Calculated properties

| crystal | theory | result |
|---|---|---|
| gas-phase reaction TaCl4(NMe2) → TaHCl4 + MeN=CH2 | PBE0-D3(BJ) | magnitude of the imaginary vibrational frequency at the first-order saddle point 356 cm⁻¹; d(C-H) of the breaking bond in the transition state 1.928 Å; d(Ta-N) of the breaking bond in the transition state 2.269 Å; r‡(Ta···H), forming 1.810 Å |
| the gas-phase reaction SiMe3(NMe2) + H2O → SiMe3(OH) + HNMe2 | PBE0-D3(BJ) | magnitude of the imaginary vibrational frequency at the first-order saddle point 607 cm⁻¹; d(O-H) of the breaking bond in the transition state 1.344 Å; d(Si-N) of the breaking bond in the transition state 1.898 Å; r‡(N···H), forming 1.154 Å; r‡(Si···O), forming 2.190 Å |